Crystal	Space group	Functional	Volume [A^3/atom]
AgCu$_3$Co$_2$Sn$_2$	#38	DFT-PBEsol	14.0